* α-cristobalite SiO2(101) with 4.9 single silanols per nm², reaction O-AlH2(NEtMe2)* + H2O → O-AlH(OH)(NEtMe2)* + H2 (co-reactant's ligand exchange; following O-H* + AlH3(NEtMe2) → O-AlH2(NEtMe2)* + H2; the grafted Al is bonded to one O of the surface), 1.63 nm² cell: transition-state theory on rev-vdW-DF2//r2SCAN+rVV10 (remark: r2SCAN+rVV10 missed its lab check on barriers) log10 of the rate of crossing the barrier in s⁻¹ (from the gas at 1 Torr, per free site, 100 °C) 4.0, log10 of the rate of crossing the barrier in s⁻¹ (from the gas at 1 Torr, per free site, 200 °C) 3.4, log10 of the rate of crossing the barrier in s⁻¹ (from the gas at 1 Torr, per free site, 300 °C) 3.1, log10 of the rate of crossing the barrier in s⁻¹ (from the gas at 1 Torr, per free site, 400 °C) 2.8, log10 of the rate constant of crossing the barrier in s⁻¹ (from the adsorbed state, 100 °C) 5.9, log10 of the rate constant of crossing the barrier in s⁻¹ (from the adsorbed state, 200 °C) 7.1
* Ge(111) with a full layer of F, one on each top Ge atom, etch step Cl2(g) → Cl (on its neighbour Ge) + Cl (on the site's own Ge), with the surface's Ge-Ge (the named bond) parted (the first reaction of Cl2 near the Ge-Ge back bond of (*Ge)2GeF2; once the site has reacted with 1 F2), surface unit cell of 1.25 nm²: transition-state theory on RPBE//r2SCAN+rVV10 (remark: r2SCAN+rVV10 missed its lab check on barriers; an adsorbed atom starts beneath the surface; another bond may react more easily) log10 of the rate of crossing the barrier in s⁻¹ (from the gas at 1 Torr, per free site, 25 °C) -14.5, log10 of the rate of crossing the barrier in s⁻¹ (from the gas at 1 Torr, per free site, 250 °C) -7.2, log10 of the rate of crossing the barrier in s⁻¹ (from the gas at 1 Torr, per free site, 600 °C) -3.2